Relaxed structures from a DFT study of Cl2 adsorbed on bare monoclinic HfO2(001)

They can include metastable forms and reference structures, such as a clean host or a free molecule. Learned potentials proposed many of the starting structures, and made any amorphous part.

A slab (Cl2Hf32O64), relaxed in r2SCAN+rVV10 with the first 24 atoms held:
98
Lattice="10.179 0 0 0 10.3684 0 0 0 27" pbc="T T F"
O 4.043 3.686 5
O 9.132 3.686 5
O 4.043 8.87 5
O 9.132 8.87 5
O 1.29 1.035 5.263
O 6.38 1.035 5.263
O 1.29 6.219 5.263
O 6.38 6.219 5.263
Hf 2.806 4.949 5.895
Hf 7.896 4.949 5.895
Hf 2.806 10.133 5.895
Hf 7.896 10.133 5.895
Hf 0.106 2.399 6.099
Hf 5.196 2.399 6.099
Hf 0.106 7.583 6.099
Hf 5.196 7.583 6.099
O 1.55 3.67 6.667
O 6.64 3.67 6.667
O 1.55 8.854 6.667
O 6.64 8.854 6.667
O 3.633 1.3 6.998
O 8.723 1.3 6.998
O 3.633 6.484 6.998
O 8.723 6.484 6.998
O 3.929 3.973 7.59
O 9.013 3.957 7.588
O 3.925 9.147 7.605
O 9.024 9.155 7.554
O 0.874 1.603 7.991
O 5.966 1.587 7.998
O 0.874 6.782 7.973
O 5.963 6.774 7.982
Hf 7.573 7.98 8.442
Hf 2.472 2.807 8.466
Hf 7.552 2.814 8.48
Hf 2.467 7.985 8.478
Hf 4.752 0.224 8.838
Hf 9.834 0.228 8.808
Hf 4.734 5.431 8.82
Hf 9.853 5.404 8.807
O 1.236 4.153 9.302
O 6.305 4.178 9.301
O 6.295 9.303 9.324
O 1.254 9.381 9.28
O 3.191 1.306 9.737
O 8.264 1.293 9.748
O 3.175 6.465 9.704
O 8.291 6.472 9.696
O 8.707 9.023 10.072
O 3.582 3.84 10.191
O 8.652 3.818 10.193
O 3.615 9.044 10.235
O 0.503 6.196 10.593
O 0.426 0.986 10.677
O 5.541 1 10.68
O 5.565 6.245 10.676
Hf 7.14 4.948 11.093
Hf 2.066 4.98 11.093
Hf 7.179 10.107 11.08
Hf 2.054 10.153 11.112
Hf 9.476 7.608 11.392
Hf 9.36 2.332 11.519
Hf 4.294 2.366 11.473
Hf 4.454 7.669 11.543
O 0.687 3.692 11.937
O 0.942 8.711 11.896
O 5.802 3.675 11.96
O 5.969 8.879 12.101
O 7.991 6.446 12.286
O 2.895 6.539 12.328
O 7.785 1.221 12.402
O 2.72 1.325 12.357
O 8.463 9.054 12.631
O 8.167 3.886 12.841
O 3.077 3.988 12.854
O 3.186 9.183 12.984
O 0.208 6.687 13.205
O -0.001 1.547 13.353
O 5.105 1.562 13.372
O 5.267 6.865 13.419
Hf 1.785 7.799 13.714
Hf 1.441 2.881 13.77
Hf 6.565 2.885 13.839
Hf 7.084 7.825 13.773
Hf 9.178 5.31 13.929
Hf 4.045 5.42 14.002
Hf 8.643 0.283 14.121
Hf 3.67 0.485 14.164
O 0.239 9.207 14.625
O 5.431 4.205 14.749
O 0.38 4.177 14.766
O 7.953 6.418 14.914
O 2.717 6.519 14.925
O 7.384 9.353 14.924
O 2.599 1.847 14.99
O 7.758 1.823 14.976
Cl 1.513 9.498 15.735
Cl 4.549 9.657 16.035

A slab (Cl2Hf32O64), relaxed in r2SCAN+rVV10 with the first 24 atoms held:
98
Lattice="10.179 0 0 0 10.3684 0 0 0 27" pbc="T T F"
O 4.043 3.686 5
O 9.132 3.686 5
O 4.043 8.87 5
O 9.132 8.87 5
O 1.29 1.035 5.263
O 6.38 1.035 5.263
O 1.29 6.219 5.263
O 6.38 6.219 5.263
Hf 2.806 4.949 5.895
Hf 7.896 4.949 5.895
Hf 2.806 10.133 5.895
Hf 7.896 10.133 5.895
Hf 0.106 2.399 6.099
Hf 5.196 2.399 6.099
Hf 0.106 7.583 6.099
Hf 5.196 7.583 6.099
O 1.55 3.67 6.667
O 6.64 3.67 6.667
O 1.55 8.854 6.667
O 6.64 8.854 6.667
O 3.633 1.3 6.998
O 8.723 1.3 6.998
O 3.633 6.484 6.998
O 8.723 6.484 6.998
O 3.925 3.968 7.593
O 9.017 3.97 7.594
O 3.92 9.145 7.606
O 9.019 9.151 7.58
O 0.867 1.608 7.989
O 5.961 1.605 7.993
O 0.874 6.789 7.986
O 5.964 6.78 7.991
Hf 2.462 2.817 8.471
Hf 7.553 2.82 8.472
Hf 2.453 8.007 8.491
Hf 7.566 7.988 8.459
Hf 4.76 0.228 8.812
Hf 9.816 0.245 8.814
Hf 4.739 5.42 8.82
Hf 9.844 5.421 8.819
O 1.234 4.181 9.3
O 6.317 4.178 9.296
O 1.229 9.383 9.297
O 6.332 9.355 9.278
O 3.198 1.294 9.688
O 8.254 1.318 9.73
O 3.202 6.505 9.735
O 8.299 6.502 9.716
O 3.579 3.842 10.207
O 8.669 3.859 10.205
O 3.584 9.041 10.25
O 8.699 9.049 10.171
O 0.417 1.021 10.641
O 0.5 6.226 10.637
O 5.516 0.955 10.684
O 5.542 6.169 10.669
Hf 7.134 4.941 11.115
Hf 2.047 4.95 11.133
Hf 7.127 10.099 11.107
Hf 2.068 10.234 11.091
Hf 9.457 7.596 11.446
Hf 4.294 2.351 11.482
Hf 9.378 2.378 11.489
Hf 4.337 7.552 11.482
O 5.982 8.67 11.907
O 5.885 3.589 11.956
O 0.744 3.657 11.957
O 0.882 8.847 11.973
O 2.636 1.453 12.197
O 8.004 6.413 12.3
O 7.86 1.223 12.361
O 2.878 6.419 12.383
O 8.334 9.05 12.836
O 3.164 3.912 12.902
O 8.22 3.881 12.926
O 3.218 9.232 13.077
O 0.028 1.548 13.314
O 5.134 1.499 13.349
O 5.229 6.704 13.345
O 0.207 6.793 13.279
Hf 1.647 2.674 13.772
Hf 6.603 2.813 13.827
Hf 6.882 7.816 13.755
Hf 1.502 8.225 13.84
Hf 9.247 5.337 13.977
Hf 3.965 5.393 14.03
Hf 8.89 0.297 14.051
Hf 4.215 0.087 14.41
O 5.999 9.35 14.591
O 0.562 4.158 14.662
O 5.4 4.172 14.686
O 0.241 9.43 14.694
O 2.764 1.438 14.838
O 7.976 6.519 14.905
O 7.732 1.618 14.971
O 2.661 6.728 15.021
Cl 3.344 8.181 16.017
Cl 4.223 10.188 16.972

A slab (Cl2Hf32O64), relaxed in r2SCAN+rVV10 with the first 24 atoms held:
98
Lattice="10.179 0 0 0 10.3684 0 0 0 27" pbc="T T F"
O 4.043 3.686 5
O 9.132 3.686 5
O 4.043 8.87 5
O 9.132 8.87 5
O 1.29 1.035 5.263
O 6.38 1.035 5.263
O 1.29 6.219 5.263
O 6.38 6.219 5.263
Hf 2.806 4.949 5.895
Hf 7.896 4.949 5.895
Hf 2.806 10.133 5.895
Hf 7.896 10.133 5.895
Hf 0.106 2.399 6.099
Hf 5.196 2.399 6.099
Hf 0.106 7.583 6.099
Hf 5.196 7.583 6.099
O 1.55 3.67 6.667
O 6.64 3.67 6.667
O 1.55 8.854 6.667
O 6.64 8.854 6.667
O 3.633 1.3 6.998
O 8.723 1.3 6.998
O 3.633 6.484 6.998
O 8.723 6.484 6.998
O 3.924 3.966 7.602
O 9.021 3.97 7.569
O 9.018 9.144 7.584
O 3.925 9.156 7.593
O 0.877 1.593 7.972
O 5.965 1.592 7.983
O 0.878 6.779 7.987
O 5.963 6.773 7.999
Hf 2.465 2.804 8.473
Hf 7.569 2.799 8.455
Hf 2.468 7.993 8.471
Hf 7.556 7.996 8.468
Hf 4.735 0.248 8.818
Hf 9.85 0.224 8.809
Hf 4.752 5.407 8.838
Hf 9.832 5.417 8.814
O 6.297 4.126 9.324
O 1.236 4.177 9.295
O 1.232 9.336 9.304
O 6.306 9.36 9.292
O 3.185 1.297 9.704
O 8.296 1.296 9.701
O 3.193 6.493 9.746
O 8.272 6.489 9.73
O 8.699 3.852 10.119
O 3.604 3.856 10.223
O 3.588 9.026 10.2
O 8.654 9.019 10.179
O 0.505 1.024 10.603
O 5.563 1.043 10.674
O 0.45 6.195 10.664
O 5.533 6.166 10.688
Hf 7.151 4.912 11.111
Hf 2.054 4.956 11.108
Hf 7.125 10.113 11.083
Hf 2.069 10.164 11.109
Hf 9.494 2.425 11.413
Hf 4.385 2.442 11.529
Hf 9.36 7.532 11.484
Hf 4.303 7.55 11.479
O 0.904 3.567 11.932
O 5.855 8.784 11.935
O 0.674 8.915 11.969
O 5.939 3.654 12.105
O 2.923 1.269 12.313
O 7.968 1.26 12.283
O 7.862 6.383 12.359
O 2.734 6.483 12.38
O 8.399 3.84 12.709
O 3.081 9.12 12.863
O 8.188 9.071 12.851
O 3.153 3.983 12.954
O 0.18 1.561 13.247
O 0.022 6.758 13.309
O 5.249 1.62 13.395
O 5.133 6.706 13.376
Hf 7.035 2.507 13.694
Hf 6.605 8.021 13.848
Hf 1.455 8.077 13.783
Hf 9.214 0.118 13.935
Hf 1.606 2.86 13.903
Hf 3.945 0.256 14.011
Hf 8.898 5.409 14.078
Hf 3.641 5.655 14.11
O 0.287 4.186 14.614
O 5.412 9.358 14.678
O 0.387 9.353 14.798
O 7.921 1.198 14.9
O 2.618 1.365 14.903
O 7.796 6.869 14.939
O 7.344 4.109 15.024
O 2.609 7.017 14.979
Cl 5.705 4.229 15.564
Cl 3.094 4.171 16.051

A slab (Cl2Hf32O64), relaxed in r2SCAN+rVV10 with the first 24 atoms held:
98
Lattice="10.179 0 0 0 10.3684 0 0 0 27" pbc="T T F"
O 4.043 3.686 5
O 9.132 3.686 5
O 4.043 8.87 5
O 9.132 8.87 5
O 1.29 1.035 5.263
O 6.38 1.035 5.263
O 1.29 6.219 5.263
O 6.38 6.219 5.263
Hf 2.806 4.949 5.895
Hf 7.896 4.949 5.895
Hf 2.806 10.133 5.895
Hf 7.896 10.133 5.895
Hf 0.106 2.399 6.099
Hf 5.196 2.399 6.099
Hf 0.106 7.583 6.099
Hf 5.196 7.583 6.099
O 1.55 3.67 6.667
O 6.64 3.67 6.667
O 1.55 8.854 6.667
O 6.64 8.854 6.667
O 3.633 1.3 6.998
O 8.723 1.3 6.998
O 3.633 6.484 6.998
O 8.723 6.484 6.998
O 3.927 3.966 7.591
O 9.024 3.969 7.555
O 9.014 9.144 7.589
O 3.927 9.158 7.592
O 0.874 1.593 7.978
O 5.96 1.592 7.986
O 0.876 6.781 7.99
O 5.965 6.775 7.998
Hf 7.575 2.793 8.445
Hf 2.475 2.796 8.468
Hf 2.47 7.992 8.467
Hf 7.554 7.998 8.478
Hf 4.739 0.242 8.826
Hf 9.848 0.221 8.815
Hf 4.75 5.408 8.831
Hf 9.833 5.41 8.809
O 6.303 4.13 9.312
O 1.238 4.17 9.286
O 1.234 9.338 9.308
O 6.306 9.357 9.306
O 3.178 1.283 9.712
O 8.282 1.279 9.695
O 3.192 6.493 9.735
O 8.264 6.475 9.747
O 8.708 3.834 10.078
O 3.613 3.852 10.189
O 3.582 9.025 10.193
O 8.655 9.002 10.19
O 0.495 1.009 10.619
O 5.561 1.046 10.683
O 0.43 6.17 10.67
O 5.536 6.182 10.684
Hf 2.054 4.942 11.096
Hf 7.173 4.919 11.077
Hf 7.149 10.138 11.094
Hf 2.06 10.159 11.101
Hf 9.498 2.448 11.419
Hf 4.42 2.476 11.524
Hf 9.36 7.512 11.511
Hf 4.296 7.558 11.47
O 0.928 3.555 11.948
O 0.685 8.874 11.948
O 5.802 8.856 11.964
O 5.955 3.676 12.067
O 2.877 1.343 12.335
O 8.01 1.269 12.29
O 7.778 6.411 12.402
O 2.723 6.487 12.35
O 8.437 3.879 12.628
O 8.171 9.088 12.841
O 3.192 3.981 12.864
O 3.077 9.126 12.851
O 0.216 1.567 13.279
O 10.163 6.731 13.33
O 5.244 1.684 13.411
O 5.111 6.73 13.399
Hf 7.048 2.644 13.748
Hf 1.837 2.624 13.803
Hf 1.408 8.061 13.787
Hf 6.589 8.056 13.834
Hf 9.17 0.162 13.939
Hf 4.063 0.19 13.974
Hf 8.642 5.458 14.114
Hf 3.625 5.654 14.076
O 0.403 4.212 14.609
O 0.336 9.347 14.774
O 5.449 9.362 14.752
O 2.698 1.192 14.91
O 7.913 1.248 14.909
O 7.285 4.207 14.879
O 2.526 6.933 14.978
O 7.777 7.002 14.981
Cl 3.64 3.948 15.803
Cl 0.272 3.318 16.06
